DFT results

We ran AM05 on monoclinic ZnPtPdSc2 [Cm, #8] (remark: doubtful: it includes the strain energy of another functional's geometry) and found that its ΔE_mix vs. Immm Sc2Pd2Zn and Immm Sc2Pt2Zn is -6.67 meV/atom.